Calculated properties

Calculations on the reaction Ru(acac)3* + H* → Ru(acac)2* + Hacac* on Ru(10-11) (Hacac: acetylacetone (enol), acac: acetylacetonate) with RPBE//rev-vdW-DF2 (remark: this method puts whole depositions too far uphill; close to its periodic image, so may depend on the cell's size) yield a reaction energy for separately adsorbed reactants and products of 0.31 eV.
Calculations on the reaction O-H* + O-Ru(C5H5)* → (O)2Ru* + CpH (later ligand exchange; following O-H* + RuCp2 → O-Ru(C5H5)* + CpH; the grafted Ru is bonded to one O and one OH of the surface) on a-SiO2 with 4.1 OH/nm² (1.45 nm² cell) with r2SCAN+rVV10 (remark: not checked against measurements; may be largely strain; one patch of a glass that a learned potential made) yield a reaction energy including product desorption of 3.63 eV, a ΔEr to the adsorbed product state, prior to desorption of 0.74 eV and an energy of desorption of the gaseous product of 2.89 eV.
Calculations on the reaction Ru(C6H6)(chd) → C12H13Ru* + H* (by C-H scission; Ru(C6H6)(chd) = (benzene)(1,3-cyclohexadiene)ruthenium) on clean W(110) (1.13 nm² cell) with r2SCAN+rVV10 (remark: not checked against measurements) yield a ΔE_rxn (separated reactants → adsorbed products, surface annealed) of -5.88 eV.
With RPBE//rev-vdW-DF2, we obtain for CH3CH2C(O)CCCHCHC* → CH3CH2C(C)O* + CCHCHC* on Mo(321) (remark: not checked against measurements) a reaction energy for separately adsorbed reactants and products of -0.60 eV.
With optB88-vdW//rev-vdW-DF2, we obtain for cleavage of hydrogen from surface-bound C2H2, with CHC and H both staying adsorbed, on C54-TiSi2(111) terminated by silicon (remark: not checked against measurements) a reaction energy for separately adsorbed reactants and products of 0.68 eV.